DFT results

La2PdCu3P4 (P-4m2) by r²SCAN => CIELAB lightness L* 75, redness (a*) -1, CIE b* -1, CIE 1976 a,b chroma 2
BaVSi2O7 (I4/m) by r2SCAN+U => energy offset ΔE to the next same-spin valence band 1.72 eV
LaAl2C2 (P-3m1) by r²SCAN => 5d-projected local density of states at the Fermi level per eV per lanthanum atom 0.67, 4f-projected local density of states at the Fermi level per eV per lanthanum atom 0.094, 3p-projected local density of states at the Fermi level per eV per aluminum atom 0.029, 2p-projected local density of states at the Fermi level per eV per carbon atom 0.10
Sr3Ni2Cu2Sb4 (P-3m1) by r2SCAN+rVV10 => ε″ (interband, 3 eV) 9.9, ε″ (interband, 5 eV) 6.2
ZrNi$_8$ (I4/mmm, no. 139) by r²SCAN => volume dependence of the magnetic moment, ∂ln m/∂ln V 1.79, bulk modulus under hydrostatic loading 197 GPa
MgRh$_2$Pt$_8$ (C2/m, no. 12) by r²SCAN => net magnetic moment μ 0.1 Bohr magnetons per atom
AcRhPuO$_6$ (P312, no. 149) by r2SCAN+U => principal EFG component V$_{zz}$ at the Rh site -3.97 ×10²¹ V/m², η$_Q$(Rh) 0.00, principal EFG component V$_{zz}$ at the Ac site -40.0 ×10²¹ V/m², η$_Q$(Ac) 0.00, principal EFG component V$_{zz}$ at the O site 6.78 ×10²¹ V/m², η$_Q$(O) 0.79
C$_{12}$H$_{11}$NO$_3$S$_2$ (P$\bar{1}$, no. 2) by r2SCAN+rVV10 => electron effective mass m* 1.70 m_0
CuPd$_2$F$_6$ (C2/c, no. 15) by r2SCAN+U+rVV10 => largest sphere-integrated spin magnetisation 0.72 μ_B
C$_{22}$H$_{15}$ClN$_2$ (P$\bar{1}$, no. 2) by HSE06 => calculated smallest direct band-gap energy E$_g$,dir 3.42 eV, calculated E$_{gap}$ with SO coupling 3.37 eV
MgIn$_2$Sn (P4mm, no. 99) by r²SCAN => In 5s orbital occupancy per atom 1.4, occupied In 5s band centre relative to E$_F$ -4.59 eV, In 5p orbital occupancy per atom 1.9, occupied In 5p band centre relative to E$_F$ -3.46 eV, Sn 5s orbital occupancy per atom 1.7, occupied Sn 5s band centre relative to E$_F$ -6.84 eV
NiCu$_2$Au$_8$ (C2/m, no. 12) by r²SCAN => volume per atom 16 Å3/atom
CaYCu$_4$Si$_4$ (P4/mmm, no. 123) by r²SCAN => 3d-projected local density of states at the Fermi level per eV per calcium atom 0.20, 4d-projected local density of states at the Fermi level per eV per yttrium atom 0.34, 3d-projected local density of states at the Fermi level per eV per copper atom 0.095, 3p-projected local density of states at the Fermi level per eV per silicon atom 0.29
AmCm$_4$O$_{10}$ (R$\bar{3}$m, no. 166) by r²SCAN => site-resolved magnetic moment (Am) 4.40 μ_B
C20H40CuN6O6 (P-1) by r2SCAN+rVV10 => depth of the other spin channel's band edge below the valence band maximum 0.43 eV, opposite-spin conduction band edge above the CBM 1.31 eV
Cs$_2$La$_2$TeS$_3$ (P3m1, no. 156) by r2SCAN+rVV10 => electron effective mass m* 0.64 m_0